{"formula": "interstitial H near the interface of nitrided SiO2 on Si0.75Ge0.25(110) strained to Si", "case": "0.5 Å into the amorphous SiO2 from interface 1, bonded to 1 N at charge +1, bonded to 1 Si at charge -1", "xc": "HSE06 hybrid DFT", "remark": "one site in one model; one charge is only metastable; the H stays a proton, with its electrons on the stack's own atoms; this method missed its lab check", "trap energy ET − EV for the +1/0 transition, with respect to the Si0.75Ge0.25 valence band [eV]": 1.40, "depth of the (+1/0) level below the Si0.75Ge0.25 conduction band minimum [eV]": -0.50, "thermodynamic transition level ε(+1/0) relative to the valence band maximum of amorphous SiO2 [eV]": 5.18, "conduction band minimum of amorphous SiO2 minus the (+1/0) charge transition level [eV]": 2.30}
{"formula": "interstitial hydrogen near the interface of a HfO2/SiO2 stack on Si0.75Ge0.25(001) strained to the Si lattice", "case": "0.0 Å into the Si0.75Ge0.25 from interface 1, the upper (001) face of Si0.75Ge0.25 against SiO2, bonded to 1 Ge + 1 Si at charge +1, bonded to 1 Si at charge -1", "xc": "HSE06 hybrid DFT", "remark": "one site in one model; this method missed its lab check", "trap energy ET − EV for the +1/0 transition, with respect to the Si0.75Ge0.25 valence band [eV]": 0.50, "depth of the (+1/0) level below the Si0.75Ge0.25 conduction band minimum [eV]": 0.41, "thermodynamic transition level ε(+1/0) relative to the valence band maximum of amorphous SiO2 [eV]": 4.72, "conduction band minimum of amorphous SiO2 minus the (+1/0) charge transition level [eV]": 2.75, "thermodynamic transition level ε(+1/0) relative to the valence band maximum of amorphous HfO2 [eV]": 3.96, "conduction band minimum of amorphous HfO2 minus the (+1/0) charge transition level [eV]": 1.60}
{"formula": "Si vacancy with added 3 H near the interface of pseudomorphic Si0.75Ge0.25 on Si(001)", "case": "at a depth of 3.4 Å in the Si0.75Ge0.25 from interface 1", "xc": "r2SCAN meta-GGA", "remark": "one site in one model; the same calculation in HSE06 missed its lab check", "trap energy ET − EV for the 0/-1 transition, with respect to the Si0.75Ge0.25 valence band [eV]": 0.47}